Simulation summary

amorphous oxide of In and Zn in the atomic ratio 1:5, O atom (bonded to 4 Zn at 1.94 to 2.01 Å), undefected host, quenched structure no. 2
functional: LAK on r²SCAN geometries
remark: such values missed their lab check; a learned potential made the glass
¹⁷O C_Q: 1.50 MHz

amorphous InGaZnO4 of low density (4.75 g/cm³), O atom (bonded to 4 Zn; 3.74 Å from the defect) at an O vacancy (charge +2; the missing O was bonded to 1 In and 3 Zn; nearest metals In at 2.0 Å, Zn at 2.0 Å, Zn at 2.3 Å, Zn at 3.1 Å and Zn at 3.2 Å)
functional: HSE06 on r²SCAN geometries
remark: such values missed their lab check; a learned potential made the glass
¹⁷O C_Q: -2.18 MHz